When the (101) surface of Cu2HgSiSe4 (space group I-42m) (ending in half a plane of Hg over Se) is calculated with r²SCAN, the outward displacement of the outermost Hg atoms relative to the slab centre is -1.08 Å.

When the (101) surface of NaV3(PO4)3 (space group Ima2) (ending in V over O and, on the other side, ending in O over V and 2 O) is calculated with r²SCAN, the mean specific surface energy is 0.91 J m⁻² and the average of the principal surface stresses (mean of both faces, tension positive) is -0.1 N/m.

We ran r2SCAN+U+rVV10 on TiBr2F (space group Immm, #71) and found that its atomic volume is 23 Å^3/atom.

We ran r2SCAN with HSE06 band edges on a missing Ge atom in AgGeSiP3 (space group Cm, #8) (growth conditions giving the lowest defect formation energy) (remark: further charges may be stable) and found that its ΔEf(q = 0) with the Fermi energy at the VBM is 1.08 eV, its ΔEf(q = -1) with the Fermi energy at the VBM is 1.19 eV, its ΔEf(q = -2) with the Fermi energy at the VBM is 1.37 eV, its ΔEf(q = -3) with the Fermi energy at the VBM is 1.85 eV and its ΔEf(q = -4) with the Fermi energy at the VBM is 2.75 eV.